Q: What does hybrid DFT (HSE06) give for (Zn, Ge)-codoped w-AlN with Zn on 8.33% and Ge on 8.33% of cation sites (no applied stress, one SQS realization with cell contents Al40Zn4Ge4N48) (remark: this method missed its lab check)?
A: The theoretical bandgap energy (counting any defect levels) is 4.2 eV.